First-principles data

We ran r2SCAN+rVV10 on the HfCl4/β-Mo2N(001) adsorption system, bare surface (molecular adsorption, coverage 0.69 nm⁻²) (remark: this method missed its lab check; the surface is metastable, as it has a lower form) and found that its E_ads (negative for stable adsorption) is -4.07 eV.
We ran transition-state theory on HSE06-D3(BJ)//r2SCAN+rVV10 on the reaction O-H* + HfCl4 → O-HfCl3* + HCl (first ligand exchange) on hydroxylated rutile SnO2(110) with 4.7 terminal OH and 4.7 bridging OH per nm² (1.29 nm² surface cell) (remark: r2SCAN+rVV10 missed its lab check on barriers; a higher saddle may lie on the way; a more strongly bound state lies off this path; sensitive to the slab's thickness; the products lie above the transition state) and found that its lg(k/s⁻¹), adsorbed state → TS, at 100 °C is 3.5, its lg(k/s⁻¹), adsorbed state → TS, at 200 °C is 5.3, its lg(k/s⁻¹), adsorbed state → TS, at 300 °C is 6.4 and its lg(k/s⁻¹), adsorbed state → TS, at 400 °C is 7.3.
We ran optB88-vdW//rev-vdW-DF2 on the reaction H2* → 2 H* on Al-terminated θ-CuAl2(001) (remark: the same calculation in rev-vdW-DF2 missed its lab check) and found that its activation energy from the adsorbed reactant is 0.68 eV and its transition-state energy relative to the gas-phase reactant is 0.61 eV.
We ran r2SCAN with semicore states on an O atom (bonded to 2 In and 1 Zn at 1.87 to 2.13 Å) in amorphous InGaZnO4 of low density (5.53 g/cm³) (defect-free, quenched sample 2) (remark: such values missed their lab check; a learned potential made the glass) and found that its ¹⁷O quadrupole coupling constant (C_Q) is 5.44 MHz.
When O interstitial in an amorphous In-Ga mixed oxide (In:Ga = 1:2 by moles of metal) (site relaxing to a peroxide at q = 0, d(O–Ga) = 1.88, 2.12 Å on the first O and 2.00, 2.01 Å on the second, EF = E_CBM, μ_O = ½E(O2)) is calculated with HISS (remark: a learned potential made the glass; not checked against measurements, and a related check on crystals missed; one site in one model; includes a lasting rearrangement of the glass), the formation energy of the defect in the -2 charge state is -2.82 eV.
We ran ωB97M-V//ωB97X-D3(BJ) on the gas-phase dissociation Mo(NtBu)F2⁺ → Mo(NtBu)F + F⁺ (remark: not checked against measurements) and found that its dissociation energy D_0 is 14.87 eV.
We ran r2SCAN on HSE06 geometries on the Sc_Si defect in alpha-quartz SiO2 (space group P3_221) (charge +1, spin 1, about C1 symmetry, nucleus: O with 1 Si at 1.67 Å and 1 Sc at 2.18 Å, 2.9 Å from the atom with the most spin) (remark: a lower, rearranged state exists; in a test radical the isotropic part was over 25% off the all-electron value) and found that its ¹⁷O isotropic hyperfine coupling constant is -45.2 MHz and its ¹⁷O dipolar hyperfine coupling T (A∥ = a_iso + 2T) is -56.7 MHz.
We ran a collision-limit estimate on PBE0-D3(BJ) on the gas-phase reaction [BiCl3]2 → 2 BiCl3 (remark: not checked against measurements) and found that its log10 of the upper-bound first-order rate constant (s⁻¹) in the high-pressure limit at 200 °C is 12.4.
We ran r2SCAN+rVV10 on one Ni adatom on a free-standing one-layer h-BN sheet with a single B vacancy whose 3 rim atoms are O in place of the host atoms (remark: not checked against measurements; an electronic state is unsure; assumes that the spin changes freely) and found that its energy barrier for passing through the monolayer from the landing site is 1.30 eV.
When a single Mo adatom at a close-packed step on Mo(110) with 50% Ni in the edge row, at every other site is calculated with r2SCAN+rVV10 (remark: this method missed its lab check on barriers; the adatom is metastable, as it's lower once it enters or rearranges the surface; the slab's magnetism may be an artefact; the added element's arrangement is assumed), the migration barrier on the upper terrace, by hopping is 0.656 eV, the edge-diffusion activation barrier at the lower step edge (hop mechanism) is 0.702 eV, the exchange barrier for interlayer transport down the step, measured from the upper-edge site is 0.197 eV and the step-edge (Ehrlich–Schwoebel) barrier for interlayer exchange, descent saddle minus terrace saddle is 0.119 eV.
When gaseous Si(GeH3)Cl3 (name: trichloro(germyl)silane) is calculated with ωB97M-V//ωB97X-D3(BJ) (remark: not checked against measurements), the ionization energy (adiabatic) is 9.60 eV, the AEA is 0.60 eV and the anion vertical electron detachment energy (VEDE) is 2.73 eV.
We ran r2SCAN with HSE06 band edges on the Be_Hf defect in monoclinic HfO2 (space group P2_1/c) (at the chemical-potential limit giving the lowest formation energy, Δμ(Be) = -4.85 eV, Δμ(Hf) = -9.21 eV (elemental references)) (remark: not checked against measurements) and found that its formation energy in the +2 charge state with the Fermi level at the valence band maximum is 2.87 eV, its formation energy in the +1 charge state with the Fermi level at the valence band maximum is 3.66 eV, its formation energy in the -2 charge state with the Fermi level at the valence band maximum is 6.93 eV and its E_form (EF at midgap) is 1.25 eV.
We ran RPBE-D3//r2SCAN+rVV10 on PH3 at the mono-H-terminated Si(111) surface, one H per topmost Si (molecular adsorption, coverage 0.87 nm⁻²) (remark: not checked against measurements) and found that its E_ads (negative for stable adsorption) is -0.14 eV.
We ran r2SCAN on RPBE geometries on zinc replacing nickel at the pure edge (1/2)⟨110⟩ dislocation in Ni (space group Fm-3m) (b = 1/2⟨110⟩, line direction ⟨112⟩, slip plane (111), defect spacing of 8.7 Å along the line) (remark: this method missed its lab check) and found that its defect–dislocation binding energy, positive for attraction is 0.24 eV.
When the La_Ga defect in zinc-blende GaAs (space group F-43m) (1 x 10^20 uncharged defects per cm³, lanthanum relaxed away from the ideal site) is calculated with PBEsol (partly with r2SCAN force constants) + T-matrix and Boltzmann transport (remark: the same calculation in r2SCAN missed its lab check; from a small supercell, whose images affect the defect strongly), the κL reduction at 300 K is 57 % and the extra thermal resistivity at T = 300 K is 37 m K/kW.
We ran harmonic transition-state theory on RPBE//rev-vdW-DF2 on the reaction Ru(dmpd)2* → Ru(CH3C(CH)CHC(CH2)CH3)(dmpd)* + H* on Ru(0001) precovered with 5.0 H per nm² (1.59 nm² cell, dmpd: 2,4-dimethylpentadienyl) (remark: the search may have missed a lower arrangement of the layer; the barrier may be too low, as DFT didn't follow the whole path; no saddle, as the path falls straight to the products; may be too fast, as any rise to the separated fragments isn't counted; the reactant is unbound in this method, so this means little) and found that its log10 of the forward rate constant in s⁻¹ at 200 °C is 6.3, its log10 of the forward rate constant in s⁻¹ at 300 °C is 7.4 and its log10 of the forward rate constant in s⁻¹ at 400 °C is 8.2.
When an isolated neutral Be–Ba atom pair (state: lowest found, energy reference: free atoms) is calculated with scalar-relativistic CCSD(T) (remark: not checked against measurements; less sure, as one determinant describes the pair poorly), the interaction potential at an internuclear distance of 0.5 Å is 519.6 eV, the interaction potential at an internuclear distance of 1.3 Å is 20.74 eV, the interaction potential at an internuclear distance of 1.4 Å is 14.72 eV, the interaction potential at an internuclear distance of 1.5 Å is 10.68 eV, the interaction potential at an internuclear distance of 1.6 Å is 7.946 eV and the interaction potential at an internuclear distance of 1.8 Å is 4.727 eV.
We ran B2GP-PLYP-D3(BJ)//ωB97X-D3(BJ) on the gas-phase dissociative ionization e⁻ + CH2=CMeCOOMe → CH3C(CH2)C(O)OCH2 + H⁺ + 2 e⁻ (parent molecule: methyl methacrylate) (remark: this method's mean absolute error is over its lab check's limit; a structure keeps a stray imaginary mode) and found that its thermodynamic threshold energy at 0 K is 17.69 eV.
When tricarbonyl(trimethylenemethane)ruthenium adsorbed on a full inhibitor layer of butanethiol (bound by BuSH → C4H9S* + ½ H2; 6.1 per nm²), less one molecule per cell, on Co (0001), bare (1.47 nm² supercell) is calculated with rev-vdW-DF2//r2SCAN+rVV10 (remark: not checked against measurements), the energy of molecular adsorption, with negative values meaning bound is -0.26 eV.
When a nearest-neighbor C_Al–Cl_O pair in corundum (Al2O3) (defect charge of +2) is calculated with r²SCAN, the Bader effective charge of an individual Al atom at a distance of 4.2 Å from the defect center is 2.49 e, the avg. Bader charge (2 O sites, 4.3 Å from defect center) is -1.69 e and the Bader effective charge of an individual O atom at a distance of 4.5 Å from the defect center is -1.69 e.
We ran HSE06 on the Ba_Sc defect in ordered Sc0.125Al0.875N (space group Cm) (atomically ordered alloy) (remark: not checked against measurements) and found that its ZPL energy for electron capture by the 0 charge state is 3.49 eV, its Franck-Condon shift dFC for capture of an electron by a center of charge 0 is 0.86 eV, its average phonon energy for electron capture in charge state 0 is 69 meV, its lower bound on the HR factor for electron capture at charge 0 is 12.5, its classical energy barrier to non-radiative electron capture by the defect in charge state 0 is 2.02 eV and its peak emission energy Eem for electron capture at charge 0 (if radiative) is 2.63 eV.
When gas-phase ligand exchange between RuF5 and AlCl3 to form RuClF4 and AlCl2F is calculated with ωB97X-D3(BJ), the distance between the Ru and F atoms of the reacting bond in the first reactant is 1.83 Å, the Mayer bond index for the Ru-F bond that reacts in the first reactant is 0.89, the Hirshfeld charge of Ru in the first reactant is 1.02 e, the separation between the Al and Cl atoms of the second reactant's reacting bond is 2.07 Å, the Mayer bond order of the second reactant's reacting aluminum–chlorine bond is 1.27 and the Hirshfeld charge on Al in the second reactant is 0.54 e.
When the reaction AlH(CH3)2Cl* → Al(CH3)2Cl* + H* on Al/Ni-terminated NiAl(110) is calculated with harmonic transition-state theory on r2SCAN+rVV10//rev-vdW-DF2 (remark: the same calculation in rev-vdW-DF2 missed its lab check on barriers; the saddle is mainly another motion than the bond's breaking), the log10 of the forward rate constant in s⁻¹ at 200 °C is 12.3, the log10 of the forward rate constant in s⁻¹ at 300 °C is 12.3, the log10 of the forward rate constant in s⁻¹ at 400 °C is 12.4 and the 300 °C reverse rate constant per site at unit coverages, log10(k/s⁻¹) is 4.8.
When P21/c monoclinic HfO2 with cation-site Al (12.5%) and anion-site F (6.25%) (fully relaxed, single Hf28Al4O60F4 SQS) is calculated with r2SCAN+rVV10, the Q_Bader(Al), mean is 2.60 e, the Q_Bader(Hf), mean is 2.73 e, the Q_Bader(O), mean is -1.39 e and the Q_Bader(F), mean is -0.85 e.
When lone Hf atom on a substrate-free pristine 1H-MoTe2 single layer is calculated with HSE06+rVV10 on r2SCAN+rVV10 geometries (remark: not checked against measurements; the top is a crossing of two electronic states; assumes that the spin changes freely), the permeation barrier across the sheet, referenced to the lowest-energy site is 4.68 eV.
When the gas-phase dissociative electron attachment e⁻ + RhF2(OH) → RhF(OH) + F⁻ is calculated with CCSD(T)//ωB97X-D3(BJ) (remark: not checked against measurements), the thermodynamic threshold energy at 0 K is -0.31 eV.
We ran HSE06 on N on Si's site in β-Si3N4 (space group P63/m) (net spin 1 μB at charge -4 and 0 μB at charge -5) (remark: one charge is never the lowest (negative U); the same atoms are lower as another defect; an unsure charge correction) and found that its (-4/-5) defect level above the top of the valence band is 4.71 eV and its (-4/-5) defect level below the bottom of the conduction band is 1.05 eV.
We ran ωB97M-V//r2SCAN+rVV10 on ZnMe2 adsorbed on hydroxylated anatase TiO2(001), with 4.7 terminal OH per nm² (molecular adsorption, coverage 0.78 nm⁻²) (remark: not checked against measurements; the real surface's reconstruction is left out) and found that its E_ads (negative for stable adsorption) is -0.56 eV.
We ran PBEsol on rescaled RPBE geometries on the C–vacancy complex in Fe (space group Im-3m) (ferromagnetic host, carbon adjacent to 5 iron atoms, counting the energy to form the vacancy, with diamond as the carbon source) (remark: not checked against measurements) and found that its solution energy E_sol excluding zero-point energy is 2.25 eV.
We ran r2SCAN+rVV10 on one HCl molecule in amorphous SiO2 with one OH group per six Si atoms (Si36O75H6 model) (site of lowest insertion energy in one supercell, nearest atom of the unperturbed glass 3.33 Å from its center, tightest contact H–O 2.00 Å, thermal motion neglected) (remark: the glass is a bond-switching model) and found that its net AIM charge on the molecule is 0.00 e, its molecular bond length is 1.300 Å, its largest single-atom displacement of the glass network is 1.17 Å and its glass strain energy is 0.10 eV.
We ran ωB97M-V//ωB97X-D3(BJ) on the gas-phase dissociation HfCl(OEt) → HfCl + OEt (remark: not checked against measurements; the spin-orbit correction may lower a closed shell slightly too much; a structure keeps a stray imaginary mode) and found that its bond dissociation energy at 0 K is 5.31 eV.
When the gas-phase dissociative ionization e⁻ + TeEtF → TeF⁺ + C2H5 + 2 e⁻ is calculated with B2GP-PLYP-D3(BJ)//ωB97X-D3(BJ) (remark: not checked against measurements), the thermodynamic threshold energy at 0 K is 11.30 eV.